Relaxed structures from a DFT study of N on O's site near the interface of Al2O3 on Al0.25Ga0.75N(0001)

They can include metastable forms and reference structures, such as a clean host or a free molecule. Learned potentials proposed many of the starting structures, and made any amorphous part.

A periodic cell (Al71Ga56H4N76O78, charge +1), relaxed in r2SCAN:
285
Lattice="11.4785 0 0 -0.4415 11.47 0 -0.3357 -0.4538 23.5157" pbc="T T T"
N 3.482 0.869 0.013
N 5.564 3.166 0.034
N 2.523 3.992 0.139
N 10.939 4.776 0.141
N 7.821 5.472 0.077
N 0.797 10.072 0.051
N 0.351 1.67 0.198
N 8.715 2.382 0.152
N 4.7 6.279 0.206
N 6.908 8.581 0.195
N 6.529 0.154 0.318
N 1.731 7.069 0.294
N 10.022 7.833 0.309
N 3.944 9.319 0.267
N 9.108 10.906 0.334
Al 5.163 1.443 0.728
Ga 2.175 2.166 0.727
Ga 7.341 3.696 0.696
Ga 10.468 2.989 0.759
Ga 4.314 4.455 0.778
Ga 1.211 5.246 0.821
Ga 9.561 5.995 0.81
Ga 6.526 6.755 0.789
Ga 0.337 8.336 0.843
Ga 2.555 10.61 0.762
Ga 10.954 11.325 0.799
Al 8.278 0.705 0.881
Al 3.478 7.565 0.856
Ga 8.661 9.076 0.899
Al 5.66 9.828 0.869
N 5.165 1.392 2.672
N 2.151 2.167 2.703
N 10.511 2.963 2.71
N 7.39 3.72 2.691
N 4.312 4.488 2.733
N 6.514 6.795 2.742
N 3.395 7.556 2.741
N 2.548 10.666 2.724
N 10.948 11.369 2.745
N 8.235 0.68 2.759
N 1.236 5.3 2.77
N 9.605 6.011 2.765
N 0.387 8.302 2.789
N 8.721 9.086 2.817
N 5.656 9.891 2.753
Al 6.498 0.184 3.337
Al 3.439 0.931 3.337
Ga 5.632 3.191 3.324
Ga 2.545 3.973 3.347
Ga 3.864 9.362 3.348
Ga 0.365 1.695 3.352
Ga 8.732 2.471 3.35
Ga 10.945 4.743 3.377
Ga 7.826 5.499 3.356
Ga 4.746 6.281 3.361
Al 1.678 7.044 3.376
Ga 10.066 7.805 3.38
Ga 6.948 8.578 3.403
Ga 0.804 10.11 3.39
Ga 9.162 10.889 3.381
N 6.521 0.188 5.237
N 3.409 0.906 5.258
N 0.323 1.732 5.314
N 8.788 2.485 5.309
N 5.644 3.224 5.284
N 2.549 3.985 5.303
N 10.933 4.712 5.341
N 7.813 5.551 5.311
N 4.794 6.319 5.32
N 1.669 7.041 5.276
N 10.041 7.845 5.334
N 3.84 9.391 5.302
N 0.832 10.131 5.34
N 9.178 10.848 5.337
N 6.992 8.569 5.354
Ga -0.081 -0.073 5.943
Ga 8.289 0.689 5.907
Ga 5.181 1.44 5.899
Ga 2.108 2.206 5.947
Al 10.509 2.965 5.938
Ga 7.418 3.739 5.906
Ga 4.32 4.513 5.901
Ga 1.228 5.263 5.947
Ga 9.611 6.031 5.908
Al 6.532 6.815 5.901
Ga 3.429 7.588 5.92
Ga 0.357 8.333 5.931
Al 8.74 9.097 5.914
Ga 5.635 9.877 5.902
Al 2.557 10.642 5.919
N 6.539 6.826 7.791
N 8.766 9.122 7.814
N 2.583 10.629 7.823
N -0.037 -0.029 7.904
N 8.295 0.725 7.865
N 5.178 1.467 7.854
N 2.081 2.26 7.94
N 10.509 2.918 7.855
N 7.449 3.715 7.861
N 4.276 4.511 7.855
N 1.263 5.243 7.93
N 9.631 6.024 7.854
N 3.437 7.637 7.882
N 0.371 8.33 7.887
N 5.592 9.892 7.852
Al 8.756 2.464 8.446
Ga 5.647 3.256 8.439
Ga 7.847 5.538 8.437
Ga 4.768 6.317 8.414
Ga 6.971 8.641 8.412
Ga 6.519 0.206 8.482
Ga 3.419 0.942 8.499
Al 0.352 1.712 8.519
Al 2.577 4.007 8.509
Ga 10.926 4.733 8.489
Ga 1.688 7.057 8.52
Ga 10.072 7.812 8.466
Al 3.868 9.396 8.464
Ga 0.825 10.118 8.516
Ga 9.21 10.919 8.463
N 8.783 2.481 10.335
N 4.783 6.305 10.342
N 6.485 0.222 10.443
N 5.638 3.303 10.387
N 7.819 5.564 10.384
N 10.081 7.79 10.415
N 6.958 8.733 10.352
N 3.872 9.439 10.365
N 9.244 10.941 10.411
N 3.409 0.922 10.482
N 0.343 1.719 10.475
N 2.647 4.044 10.463
N 10.886 4.706 10.466
N 1.701 7.035 10.523
N 0.873 10.084 10.489
Ga 7.445 3.749 10.92
Ga 6.524 6.902 10.922
Ga 8.779 9.161 10.906
Ga 5.176 1.536 11.01
Ga 2.127 2.252 11.027
Al 10.465 2.934 11.009
Al 4.419 4.59 10.999
Ga 1.195 5.232 11.006
Ga 3.512 7.627 10.969
Al 5.613 9.937 10.982
Ga -0.031 -0.128 11.138
Ga 8.293 0.704 11.063
Ga 9.558 6.033 11.082
Ga 0.353 8.299 11.1
Al 2.579 10.63 11.106
H 8.275 0.688 12.599
O 6.612 7.408 12.693
O 9.117 9.104 12.741
O 5.358 9.959 12.729
O 4.881 2.058 12.848
O 10.453 2.887 12.827
O 7.474 3.486 12.792
O 4.815 4.777 12.769
O 3.917 7.529 12.772
O 0.807 5.069 12.892
O 9.008 6.161 12.899
O 2.627 10.834 12.901
O 1.997 2.474 12.994
O 0.252 8.009 13.011
O -0.194 10.875 12.975
Al 8.16 7.819 13.431
Al 0.556 3.406 13.599
Al 5.826 3.434 13.648
Al 5.345 8.363 13.7
Al 8.873 2.925 13.828
Al 4.101 6.084 13.768
Al 10.646 9.361 13.817
Al 4.204 10.789 13.845
Al 0.888 6.57 13.875
Al 3.474 2.175 13.959
Al 1.658 -0.237 14.191
O 8.799 1.333 14.64
Al 9.12 5.796 14.63
O 2.515 6.128 14.576
O 6.966 8.643 14.736
O 5.629 0.449 14.818
O 9.352 7.597 14.809
O 4.317 3.488 14.892
O 5.185 6.817 14.902
O 4.242 9.344 14.871
O 3.19 0.711 14.966
O 9.566 4.139 14.982
O 0.509 0.881 15.075
O 6.959 2.991 15.098
O 0.778 9.74 15.117
O 9.546 10.195 15.106
Al 10.244 0.458 15.272
O 0.639 3.447 15.34
Al 7.146 1.1 15.452
O 7.514 5.738 15.549
N -0.11 6.532 15.453
Al 8.053 9.559 15.846
Al 6.589 7.271 15.997
Al 10.959 4.601 16.278
Al 2.393 6.298 16.331
Al 4.57 0.765 16.365
Al 7.365 4.15 16.416
O 7.332 11.037 16.416
Al 0.538 1.973 16.593
Al 4.32 3.839 16.643
O 0.713 5.89 16.596
Al 9.834 7.446 16.56
Al 4.021 9.014 16.559
O 2.477 8.041 16.677
O 10.326 1.267 16.81
Al 0.984 9.129 16.751
O 8.106 8.13 16.912
O 6.204 1.381 17.029
O 9.687 5.767 17.093
O 3.805 2.24 17.155
O 5.344 7.945 17.204
O 5.861 4.411 17.341
O 3.217 5.091 17.278
O 10.851 8.657 17.344
O 3.976 10.665 17.28
O -0.248 3.402 17.587
O 8.509 3.681 17.66
Al 7.172 0.289 17.948
O 1.497 1.324 18.008
Al 9.601 2.357 18.008
O 1.589 9.803 18.322
O 8.484 1.096 18.688
Al 9.069 5.406 18.739
Al 3.225 2.208 18.837
Al 5.067 7.571 18.927
Al 10.196 9.063 19.026
Al 1.48 -0.119 19.092
O 5.887 10.708 19.086
O 2.071 3.589 19.206
Al 5.832 4.543 19.199
O 3.737 8.72 19.199
O 8.639 10.002 19.188
Al 4.072 10.564 19.212
O -0.658 10.836 19.154
Al 2.882 5.213 19.261
O 4.593 5.923 19.305
O 1.636 6.552 19.262
O 9.681 7.18 19.268
Al 0.25 3.355 19.38
O 3.383 0.505 19.474
O 10.57 2.016 19.511
Al 1.948 8.367 19.508
Al 9.847 0.329 19.569
O 4.735 3.163 19.559
O 10.645 4.85 19.584
O 7.499 5.11 19.615
Al 7.079 9.597 19.74
Al -0.168 6.586 19.835
O 6.486 7.993 19.8
O 0.17 8.446 19.989
O 1.568 -0.372 21.006
O 6.703 1.998 21.217
O 0.534 3.487 21.25
O 2.993 5.045 21.177
O 3.976 10.508 21.182
O 9.276 0.495 21.292
O 2.078 8.549 21.337
O 3.369 2.182 21.439
O 5.751 4.664 21.383
Al 3.16 0.351 21.546
Al 5.194 2.81 21.453
O 8.925 3.753 21.491
O 7.212 9.655 21.506
Al 7.566 5.016 21.57
O 10.888 6.268 21.577
O 7.987 6.805 21.635
O 4.813 7.544 21.595
O 10 9.178 21.601
Al 0.475 9.486 21.616
Al 10.591 4.444 21.75
Al 8.326 2.014 21.77
Al 2.219 3.54 21.781
Al 6.611 7.969 21.768
Al 4.429 5.808 21.86
Al 3.674 8.91 21.925
Al 9.611 7.434 21.978
Al 8.732 10.369 22.035
H 0.009 1.201 22.692
H 6.223 -0.323 22.808
H 1.354 6.629 22.79

A periodic cell (Al71Ga56H4N76O78, charge -1), relaxed in r2SCAN:
285
Lattice="11.4785 0 0 -0.4415 11.47 0 -0.3357 -0.4538 23.5157" pbc="T T T"
N 3.483 0.873 0.017
N 5.575 3.156 0.05
N 2.531 3.991 0.1
N 10.952 4.763 0.129
N 7.831 5.46 0.09
N 0.802 10.079 0.053
N 0.354 1.675 0.192
N 8.722 2.384 0.159
N 4.703 6.282 0.228
N 10.023 7.842 0.167
N 6.907 8.586 0.199
N 6.532 0.153 0.319
N 1.737 7.07 0.284
N 3.952 9.32 0.269
N 9.119 10.923 0.298
Al 5.165 1.44 0.728
Ga 2.178 2.174 0.71
Ga 7.343 3.695 0.706
Ga 10.472 2.991 0.76
Ga 4.315 4.449 0.764
Ga 1.223 5.244 0.795
Ga 9.577 6.023 0.752
Ga 6.538 6.753 0.784
Ga 0.311 8.327 0.786
Ga 8.687 9.07 0.832
Ga 2.558 10.608 0.755
Ga 10.957 11.327 0.785
Al 8.283 0.7 0.87
Al 3.477 7.571 0.852
Al 5.664 9.829 0.869
N 5.159 1.384 2.672
N 2.142 2.165 2.69
N 10.504 2.962 2.709
N 7.388 3.715 2.697
N 4.304 4.483 2.723
N 9.605 6.02 2.727
N 6.514 6.793 2.736
N 3.388 7.559 2.736
N 2.541 10.663 2.717
N 10.94 11.369 2.732
N 8.231 0.674 2.751
N 1.232 5.298 2.751
N 0.372 8.3 2.752
N 8.723 9.085 2.77
N 5.652 9.891 2.752
Al 6.494 0.18 3.336
Al 3.428 0.927 3.329
Ga 0.357 1.691 3.346
Ga 5.624 3.186 3.315
Ga 2.536 3.97 3.336
Ga 7.831 5.5 3.339
Ga 4.741 6.28 3.342
Ga 3.86 9.364 3.344
Ga 8.725 2.463 3.352
Ga 10.936 4.75 3.356
Al 1.665 7.048 3.35
Ga 10.057 7.807 3.36
Ga 6.954 8.579 3.383
Ga 0.792 10.106 3.371
Ga 9.157 10.88 3.37
N 6.509 0.183 5.235
N 3.388 0.899 5.246
N 0.299 1.722 5.304
N 8.771 2.475 5.309
N 5.628 3.214 5.269
N 2.53 3.975 5.289
N 10.913 4.71 5.321
N 7.802 5.548 5.297
N 4.785 6.318 5.297
N 1.654 7.045 5.251
N 10.02 7.845 5.317
N 6.981 8.569 5.338
N 3.829 9.394 5.295
N 0.81 10.134 5.323
N 9.161 10.841 5.328
Ga 8.273 0.678 5.919
Ga 5.159 1.43 5.894
Ga 2.08 2.191 5.943
Al 10.493 2.962 5.933
Ga 7.398 3.736 5.898
Ga 4.308 4.512 5.877
Ga 1.211 5.264 5.923
Ga 9.595 6.031 5.905
Al 6.519 6.815 5.891
Ga 3.42 7.586 5.902
Ga 0.337 8.336 5.913
Al 8.72 9.094 5.92
Ga 5.624 9.871 5.908
Al 2.535 10.636 5.915
Ga 11.374 -0.078 5.958
N 5.137 1.45 7.839
N 10.483 2.917 7.844
N 7.411 3.708 7.848
N 4.259 4.51 7.812
N 6.521 6.826 7.778
N 8.732 9.119 7.816
N 2.55 10.615 7.815
N -0.079 -0.035 7.924
N 8.269 0.713 7.876
N 2.031 2.233 7.921
N 1.248 5.245 7.893
N 9.609 6.024 7.852
N 3.433 7.636 7.853
N 0.342 8.336 7.857
N 5.577 9.887 7.857
Al 8.726 2.463 8.437
Ga 5.599 3.237 8.431
Ga 7.816 5.532 8.433
Ga 4.754 6.309 8.413
Ga 6.482 0.209 8.502
Ga 3.376 0.928 8.513
Al 2.561 3.981 8.451
Ga 10.916 4.727 8.473
Ga 1.676 7.077 8.479
Ga 10.052 7.826 8.467
Ga 6.947 8.628 8.451
Al 3.846 9.394 8.463
Ga 0.792 10.111 8.537
Ga 9.175 10.898 8.518
Al 0.3 1.706 8.565
N 8.735 2.494 10.305
N 2.643 3.994 10.34
N 4.775 6.29 10.336
N 5.556 3.271 10.361
N 10.907 4.722 10.447
N 7.796 5.545 10.377
N 1.705 7.071 10.439
N 10.063 7.813 10.402
N 6.918 8.71 10.391
N 3.848 9.443 10.357
N 6.436 0.235 10.46
N 3.333 0.895 10.475
N 0.246 1.721 10.539
N 0.827 10.067 10.499
N 9.186 10.907 10.473
Ga 7.359 3.725 10.885
Ga 1.265 5.24 10.856
Al 4.354 4.572 10.979
Ga 9.559 6.048 10.986
Ga 6.513 6.876 10.995
Ga 3.507 7.626 10.962
Ga 8.727 9.121 11.03
Al 5.58 9.942 10.999
Ga 8.249 0.727 11.054
Ga 5.075 1.525 11.076
Ga 2.067 2.256 11.051
Al 10.379 2.994 11.07
Ga 0.342 8.27 11.143
Al 2.532 10.606 11.121
Ga -0.076 -0.171 11.22
H 8.258 0.811 12.594
O 7.161 3.375 12.696
O 4.694 4.749 12.745
O 1.445 5.148 12.676
O 3.995 7.548 12.745
O 5.362 9.981 12.74
O 9.975 3.267 12.816
O 9.215 6.082 12.848
O 6.73 7.285 12.777
O 9.091 8.924 12.821
O 4.654 1.935 12.908
O 1.947 2.504 12.918
O 2.568 10.712 12.912
O 0.289 7.872 13.024
O -0.237 10.705 13.021
Al 5.592 3.319 13.625
Al 8.322 7.531 13.636
Al 5.431 8.374 13.707
Al 8.404 2.777 13.839
Al 9.906 4.822 13.829
Al 4.112 6.109 13.757
Al 0.954 6.44 13.836
Al 1.155 3.819 13.901
Al 4.148 10.829 13.872
Al 10.574 9.178 13.987
Al 3.167 2.165 14.227
Al 1.171 11.01 14.243
O 2.566 6.179 14.644
O 8.711 1.237 14.67
N -0.015 5.054 14.674
O 7.024 8.613 14.755
O 5.617 0.413 14.879
O 4.283 3.491 14.889
O 5.175 6.844 14.918
O 9.697 7.722 14.901
O 4.316 9.365 14.874
O 3.208 0.51 15.005
O 6.809 2.881 15.029
O 8.909 4.039 14.982
O 0.556 0.749 15.105
O 9.505 10.288 15.145
O 0.702 9.501 15.168
Al 10.273 0.528 15.262
O 1.811 2.97 15.315
Al 7.086 1.079 15.519
Al 8.017 9.655 15.818
O 7.536 5.991 15.91
Al 6.521 7.351 16.065
Al 7.532 4.271 16.203
Al 4.581 0.75 16.402
Al 2.504 6.449 16.377
Al 0.787 2.027 16.524
Al -0.192 5.199 16.509
O 7.261 11.051 16.477
Al 4.319 3.842 16.617
O 0.778 6.711 16.574
Al 9.517 7.547 16.642
Al 4.107 9.117 16.564
O 10.438 1.589 16.655
O 2.692 8.137 16.764
Al 0.908 8.736 16.785
O 7.997 8.344 17.009
O 6.189 1.398 17.1
O 3.828 2.232 17.166
O 5.912 4.327 17.252
O 3.206 5.118 17.287
O 9.878 5.965 17.272
O 5.352 8.028 17.27
O 0.202 3.693 17.387
O 10.684 8.653 17.437
O 4.037 10.696 17.372
O 8.589 3.823 17.656
Al 9.56 2.414 17.902
Al 7.157 0.309 17.996
O 1.55 1.342 18.05
O 1.548 9.709 18.314
O 8.535 1.131 18.603
Al 9.061 5.321 18.744
Al 3.279 2.191 18.848
Al 1.531 -0.163 19.046
Al 5.881 4.505 19.048
Al 5.08 7.585 18.961
Al 10.214 9.131 19.107
Al 0.348 3.413 19.249
O 5.928 10.745 19.175
O -0.628 10.902 19.161
O 10.605 2.134 19.322
O 2.176 3.588 19.274
Al 2.94 5.23 19.252
O 4.658 5.907 19.277
O 1.675 6.552 19.297
O 3.774 8.739 19.329
O 8.668 10.09 19.265
Al 4.125 10.567 19.273
Al 9.895 0.42 19.535
O 3.416 0.484 19.497
O 10.694 4.867 19.527
Al 1.978 8.376 19.533
O 4.808 3.152 19.557
O 7.492 5.074 19.634
O 9.622 7.229 19.619
O 6.507 8.007 19.824
Al 7.117 9.599 19.75
Al -0.134 6.588 19.855
O 0.2 8.44 20.011
O 1.6 -0.384 21.002
O 6.73 1.992 21.227
O 0.55 3.457 21.196
O 3.022 5.066 21.182
O 4.013 10.528 21.239
O 9.338 0.574 21.266
O 3.41 2.183 21.434
Al 5.225 2.827 21.433
O 2.087 8.549 21.374
Al 3.177 0.354 21.548
O 8.948 3.76 21.48
O 5.751 4.647 21.466
O 7.248 9.658 21.522
Al 7.546 5.002 21.573
O -0.518 6.215 21.591
O 4.826 7.533 21.609
O 10.038 9.235 21.56
Al 0.494 9.494 21.624
Al 2.239 3.54 21.718
Al 10.632 4.419 21.735
O 7.934 6.773 21.663
Al 9.604 7.413 21.724
Al 8.345 2.04 21.785
Al 6.616 7.974 21.778
Al 4.452 5.8 21.886
Al 3.691 8.908 21.92
Al 8.77 10.414 21.988
H 0.009 1.212 22.686
H 6.216 -0.327 22.808
H 1.365 6.621 22.78

A periodic cell (Al71Ga56H4N76O78, charge -1), relaxed in r2SCAN:
285
Lattice="11.4785 0 0 -0.4415 11.47 0 -0.3357 -0.4538 23.5157" pbc="T T T"
N 3.479 0.877 0.015
N 5.563 3.17 0.041
N 2.515 3.996 0.077
N 10.932 4.792 0.119
N 7.826 5.493 0.078
N 0.791 10.086 0.068
N 0.344 1.681 0.189
N 8.711 2.402 0.162
N 4.698 6.29 0.221
N 6.908 8.596 0.194
N 6.524 0.163 0.315
N 1.723 7.08 0.277
N 10.022 7.846 0.341
N 3.936 9.325 0.258
N 9.099 10.931 0.321
Al 5.159 1.451 0.727
Ga 2.174 2.182 0.703
Ga 7.331 3.718 0.697
Ga 10.468 3.004 0.754
Ga 4.298 4.458 0.755
Ga 1.216 5.246 0.787
Ga 9.558 6 0.816
Ga 6.524 6.767 0.789
Ga 2.555 10.619 0.762
Ga 10.945 11.339 0.8
Al 8.269 0.72 0.881
Al 3.473 7.574 0.852
Ga 0.342 8.349 0.853
Ga 8.652 9.103 0.902
Al 5.65 9.837 0.862
N 5.163 1.392 2.668
N 2.147 2.17 2.682
N 10.509 2.969 2.701
N 7.387 3.727 2.686
N 4.305 4.488 2.715
N 1.234 5.303 2.743
N 6.514 6.8 2.738
N 3.389 7.561 2.734
N 5.651 9.895 2.746
N 2.544 10.669 2.72
N 10.941 11.373 2.74
N 8.229 0.684 2.755
N 9.603 6.014 2.765
N 0.386 8.306 2.791
N 8.715 9.096 2.816
Al 6.494 0.184 3.341
Al 3.434 0.934 3.331
Ga 0.363 1.698 3.346
Ga 8.726 2.476 3.349
Ga 5.626 3.193 3.317
Ga 2.54 3.974 3.336
Ga 4.742 6.281 3.35
Ga 10.947 4.747 3.374
Ga 7.822 5.502 3.359
Al 1.676 7.044 3.37
Ga 10.061 7.81 3.379
Ga 6.942 8.582 3.405
Ga 3.861 9.365 3.35
Ga 0.801 10.117 3.393
Ga 9.157 10.898 3.39
N 6.521 0.18 5.237
N 3.403 0.9 5.244
N 0.317 1.724 5.299
N 8.783 2.478 5.298
N 5.643 3.216 5.27
N 2.546 3.978 5.283
N 10.93 4.707 5.329
N 7.809 5.545 5.306
N 4.796 6.315 5.303
N 1.669 7.039 5.263
N 10.035 7.844 5.326
N 3.839 9.389 5.296
N 0.827 10.133 5.334
N 9.175 10.845 5.336
N 6.988 8.563 5.35
Ga 8.288 0.685 5.923
Ga 5.173 1.432 5.899
Ga 2.101 2.197 5.947
Al 10.506 2.956 5.933
Ga 7.415 3.731 5.912
Ga 4.32 4.508 5.892
Ga 1.23 5.259 5.941
Ga 9.606 6.027 5.91
Al 6.53 6.807 5.908
Ga 3.433 7.582 5.918
Ga 0.354 8.332 5.927
Al 8.733 9.094 5.92
Ga 5.633 9.869 5.917
Al 2.553 10.637 5.923
Ga -0.086 -0.075 5.96
N 5.165 1.448 7.839
N 10.505 2.898 7.83
N 4.28 4.5 7.826
N 9.624 6.017 7.845
N 6.544 6.807 7.792
N 8.755 9.114 7.807
N 2.579 10.613 7.817
N -0.046 -0.04 7.912
N 8.299 0.713 7.873
N 2.068 2.242 7.916
N 7.449 3.695 7.857
N 1.269 5.237 7.903
N 3.45 7.627 7.865
N 0.365 8.329 7.868
N 5.595 9.873 7.858
Ga 5.637 3.235 8.442
Ga 4.772 6.299 8.429
Ga 6.975 8.617 8.441
Ga 6.514 0.199 8.49
Ga 3.402 0.93 8.521
Al 0.342 1.704 8.546
Al 8.764 2.453 8.469
Al 2.583 3.984 8.489
Ga 10.927 4.709 8.462
Ga 7.845 5.513 8.455
Ga 1.693 7.062 8.504
Ga 10.067 7.813 8.465
Al 3.865 9.384 8.477
Ga 0.823 10.109 8.534
Ga 9.207 10.894 8.502
N 8.797 2.469 10.35
N 4.799 6.277 10.346
N 6.488 0.204 10.427
N 5.617 3.268 10.359
N 2.665 4.016 10.395
N 10.899 4.679 10.397
N 7.827 5.515 10.406
N 10.074 7.787 10.393
N 6.963 8.688 10.375
N 3.872 9.425 10.371
N 9.241 10.891 10.445
N 3.371 0.896 10.471
N 0.322 1.708 10.481
N 1.714 7.059 10.468
N 0.867 10.072 10.496
Ga 7.407 3.692 10.947
Ga 1.244 5.229 10.903
Ga 5.144 1.502 11.049
Al 4.406 4.553 11.005
Ga 9.585 6.001 11.002
Ga 6.542 6.855 10.973
Ga 3.521 7.604 10.996
Ga 8.771 9.117 11.009
Al 5.626 9.916 10.96
Ga 8.292 0.688 11.061
Ga 2.115 2.256 11.101
Al 10.479 2.943 11.082
Ga 0.351 8.289 11.109
Al 2.571 10.617 11.135
Ga -0.027 -0.129 11.167
H 8.317 0.663 12.593
O 0.85 5.169 12.674
O 6.803 7.264 12.745
O 5.448 9.914 12.701
O 4.82 1.841 12.826
O 7.321 3.344 12.772
O 4.768 4.699 12.758
O 4.03 7.472 12.76
O 9.118 9.03 12.845
O 1.834 2.58 12.924
O 10.373 2.98 12.901
O 9.454 6.207 12.903
O 2.633 10.745 12.934
O 0.118 8.002 12.99
O -0.176 10.86 12.992
Al -0.22 6.335 13.509
Al 5.587 3.227 13.629
Al 8.345 7.628 13.576
Al 5.449 8.292 13.68
Al 8.746 2.835 13.752
Al 0.493 3.75 13.801
Al 4.085 6.021 13.803
Al 4.256 10.783 13.767
Al 10.664 9.386 13.877
Al 1.216 11.127 14.275
Al 2.818 2.371 14.394
O 8.675 1.256 14.632
O 2.648 5.848 14.706
O 7.063 8.567 14.74
N -0.385 5.095 14.819
O 4.366 9.339 14.815
O 5.547 0.367 14.885
O 4.149 3.453 14.881
O 5.242 6.803 14.878
O 3.05 0.697 15.069
O 6.586 2.85 15.111
O 8.805 3.876 15.127
O 9.541 7.427 15.051
O 0.72 9.57 15.107
O 9.502 10.226 15.121
O 0.464 0.712 15.187
Al 9.306 5.538 15.167
Al 10.185 0.499 15.297
O 1.412 3.064 15.29
Al 7.029 1.09 15.451
O 7.527 5.825 15.79
Al 8.02 9.596 15.827
Al 6.545 7.281 16.027
Al 7.322 4.067 16.236
Al 2.446 6.426 16.283
Al 4.495 0.785 16.353
O 7.277 11.033 16.433
Al 4.114 9.099 16.494
Al 0.656 2.001 16.571
Al 4.205 3.896 16.595
Al -0.028 5.135 16.567
O 2.673 8.145 16.639
O 10.326 1.545 16.715
Al 0.944 8.784 16.713
O 0.759 6.705 16.788
O 9.774 5.752 17.016
Al 9.571 7.54 16.995
O 7.961 8.266 17.018
O 6.139 1.36 17.083
O 3.772 2.279 17.182
O 5.343 7.983 17.23
O 5.799 4.387 17.269
O 10.709 8.843 17.319
O 3.982 10.683 17.316
O 3.103 5.132 17.358
O 0.16 3.638 17.483
O 8.424 3.748 17.719
Al 7.113 0.265 17.944
Al 9.452 2.379 17.949
O 1.497 1.357 18.078
O 1.523 9.704 18.324
O 8.46 1.071 18.645
Al 9.008 5.265 18.654
Al 3.263 2.211 18.871
Al 5.052 7.582 18.93
O 9.66 7.18 18.975
Al 10.273 9.252 19.002
Al 1.538 -0.144 19.053
Al 5.827 4.532 19.08
O 5.895 10.681 19.116
Al 4.082 10.542 19.214
O -0.636 10.966 19.178
Al 0.292 3.39 19.297
Al 2.875 5.251 19.258
O 4.61 5.921 19.308
O 3.727 8.712 19.301
O 8.684 10.055 19.273
O 10.508 2.142 19.373
O 2.139 3.577 19.363
O 1.601 6.552 19.375
O 3.391 0.478 19.475
O 10.617 4.867 19.497
Al 1.921 8.359 19.534
Al 9.85 0.426 19.568
O 4.795 3.15 19.582
O 7.458 5.134 19.619
Al 7.109 9.581 19.727
Al -0.24 6.611 19.764
O 6.479 7.996 19.816
O 0.094 8.453 19.999
O 1.579 -0.384 21.012
O 6.702 1.97 21.241
O 0.488 3.499 21.213
O 3.001 5.082 21.2
O 3.982 10.514 21.211
O 9.312 0.562 21.294
O 3.385 2.173 21.429
Al 5.21 2.827 21.44
O 2.035 8.553 21.363
Al 3.167 0.348 21.546
O 8.9 3.771 21.473
O 5.753 4.665 21.454
Al 7.544 5.046 21.55
O 10.781 6.281 21.499
O 7.216 9.675 21.502
O 7.989 6.838 21.627
O 4.813 7.548 21.617
O 9.997 9.199 21.648
Al 0.464 9.501 21.64
Al 2.211 3.547 21.677
Al 10.562 4.454 21.724
Al 8.315 2.043 21.79
Al 6.601 7.993 21.765
Al 4.44 5.811 21.874
Al 3.656 8.906 21.904
Al 9.592 7.467 22.033
Al 8.73 10.409 22.014
H -0.003 1.21 22.683
H 6.212 -0.312 22.804
H 1.366 6.654 22.772
